Simulation summary

| crystal | space group | method | E_form [eV per atom] |
|---|---|---|---|
| SrCa₂Sn₃Te₆ | C2/m | r2SCAN+rVV10 | -1.07 |
| La₂Pd₃Ag₆ | P6̄2m | DFT (r2SCAN) | -0.33 |
| Sr₃Mg₂As₄ | C2/m | r2SCAN+rVV10 | -1.18 |
| RbCeNbO₅ | C2/c | DFT (r2SCAN) | -3.01 |
| Ba₂CaPd₉ | R3̄m | DFT (r2SCAN) | -0.49 |
| MnTiS₄ | C2/m | r2SCAN+rVV10 | -1.13 |
| CoFe₂(PO₄)₃ | R3̄c | r2SCAN+U | -2.06 |
| PuPtGeH | P6̄m2 | DFT (r2SCAN) | -0.77 |